transfer of one oxygen atom from HCOOH* to the surface, leaving CHOH*, on Ru(0001) initially covered with 1.9 Cp rings/nm², cell cross-section 1.59 nm^2; harmonic transition-state theory on rev-vdW-DF2 (remark: this method missed its lab check on clean surfaces' barriers; an adsorbed state may be short-lived); 300 °C reverse rate constant per site at unit coverages, log10(k/s⁻¹): 1.7
the reaction SiHF3* → SiHF2* + F* on Ir(100); harmonic transition-state theory on RPBE//rev-vdW-DF2 (remark: the path may rise further; it probably has a faster way to split; only an estimate, as no saddle converged; a reactant or product has no intact minimum; further bonds break past the saddle); 300 °C reverse rate constant per site at unit coverages, log10(k/s⁻¹): 12.8